Calculated properties

With DFT (r2SCAN), we obtain for diffusion of tungsten atoms through the body-centred cubic molybdenum lattice (remark: this method missed its lab check) an activation energy including any defect formation of 4.71 eV.

With DFT (PBEsol), we obtain for Ag diffusion in bulk hcp Ru (remark: the same calculation in r2SCAN missed its lab check) an activation energy including any defect formation of 5.11 eV.

With DFT (PBEsol), we obtain for intergranular diffusion of Cl in fcc Cu along the (321)[-111] symmetric tilt CSL boundary (Σ7) (remark: the same calculation in r2SCAN missed its lab check) an activation energy including any defect formation (along [-111]) of 1.07 eV and an activation energy including any defect formation (along [1-45]) of 1.07 eV.